{"compound": "SnGe6C", "space_group": "P3m1", "system": "In substituting for Sn, 1 in 4", "method": "PBE", "remark": "doubtful: it includes the strain energy of another functional's geometry", "ΔE_sub [eV]": -0.08}
{"compound": "KBBF (KBe2BO3F2)", "space_group": "R32", "system": "Ge substituting for B, 1 in 4", "method": "SevenNet-0 (machine-learned potential)", "ΔE_sub [eV]": 4.01}
{"compound": "AgCd2CCl", "space_group": "Pm", "system": "Ni substituting for Ag, 1 in 6", "method": "r²SCAN", "ΔE_sub [eV]": 0.07}
{"compound": "low-temperature Mn₄Al₁₁", "system": "Cr substituting for Mn (Cr_Mn) (site 1 of 2), 1 out of 8", "method": "PET-OMat-S+D3(BJ) (machine-learned potential)", "ΔE_sub [eV]": 0.57}
{"compound": "Si2GeSn", "space_group": "P3m1", "system": "S substituting for Ge, 1 in 9", "method": "PBEsol", "ΔE_sub [eV]": -0.11}
{"compound": "ZrSnTe₄", "space_group": "P3̄m1, no. 164", "system": "Nb substituting for Sn (Nb_Sn), 1 out of 4", "method": "rev-vdW-DF2", "ΔE_sub [eV]": -0.78}
{"compound": "Cd₄SeTe₃", "space_group": "Pm, no. 6", "system": "Al substituting for Cd (Al_Cd) (site 2 of 4), 1 out of 16", "method": "r²SCAN", "ΔE_sub [eV]": 0.92}
{"compound": "willemite-II silicon nitride", "system": "In substituting for Si (In_Si), 1 out of 12", "method": "PBE", "remark": "doubtful", "ΔE_sub [eV]": 4.70}
{"compound": "Bi₄S₃Te₃", "system": "As substituting for S (As_S) (3-fold site) in a sheet, 1 out of 6", "method": "PBE", "ΔE_sub [eV]": 1.49}
{"compound": "In₂AlP₃", "space_group": "P3m1, no. 156", "system": "Te substituting for P (Te_P) (next to 4 In), 1 out of 12", "method": "PET-MAD-S 1.6 (machine-learned potential)", "ΔE_sub [eV]": 0.42}
{"compound": "Ge₂Si", "space_group": "Imma, no. 74", "system": "Bi substituting for Ge (Bi_Ge) (next to 4 Ge), 1 out of 20", "method": "MACE-MPA-0 (machine-learned potential)", "ΔE_sub [eV]": 1.07}
{"compound": "Sn2GeSi5", "space_group": "R3m", "system": "Al substituting for Si (next to 4 Si), 1 in 20", "method": "PET-OMat-S (machine-learned potential)", "ΔE_sub [eV]": 0.08}
{"compound": "Mg₂Zn₅O₇", "space_group": "R3m, no. 160", "system": "Ag substituting for Zn (Ag_Zn) (site 5 of 5), 1 out of 15", "method": "r²SCAN", "ΔE_sub [eV]": 4.15}
{"compound": "In₂GaAs₂Sb", "space_group": "P3m1, no. 156", "system": "Mg substituting for Ga (Mg_Ga), 1 out of 4", "method": "LDA", "ΔE_sub [eV]": -0.43}
{"compound": "YAg₂", "space_group": "I4/mmm, no. 139", "system": "Ta substituting for Y (Ta_Y), 1 out of 9", "method": "PET-OMat-S (machine-learned potential)", "ΔE_sub [eV]": 2.73}
{"compound": "KCdSb", "space_group": "P4/nmm, no. 129", "system": "Te substituting for Sb (Te_Sb), 1 out of 8", "method": "LDA", "remark": "doubtful", "ΔE_sub [eV]": -0.46}